Calculated properties

[rev-vdW-DF2] Al(C2H5)3 on Al/Ni-terminated NiAl(110) in the presence of preadsorbed chlorine (6.4 × 10¹⁴ atoms/cm²), slab area 0.94 × 10⁻¹⁴ cm² per cell (remark: the layer rearranges into a higher form than its reference, and a lower one may exist; it may split as it lands; the search may have missed a lower arrangement of the layer): longest Al-C bond length within the adsorbate = 2.04 Å, longest C-C bond length within the adsorbate = 1.54 Å
[rev-vdW-DF2] Al(C2H5)3Cl on Al/Co-terminated CoAl(110): longest Al-C bond length within the adsorbate = 2.52 Å, Al-H bond length within the adsorbate = 2.02 Å, C-C bond length within the adsorbate = 1.53 Å, C-H bond length within the adsorbate = 1.14 Å, Al-Cl bond length within the adsorbate = 2.34 Å
[rev-vdW-DF2] Al(CH3)3 adsorbed on Al-terminated θ-CuAl2(001) precovered with 2.2 dmap per nm², 1.83 nm² cell, dmap: 1-dimethylamino-2-propoxide (remark: the surface itself rearranges): longest Al-C bond length within the adsorbate = 2.00 Å